[r2SCAN-L] NiCu2Si (I-4m2), neutral Cu vacancy (site 2 of 2), 32-atom cell: density of states within about 0.4 eV of the Fermi energy = 0.444 states/eV per atom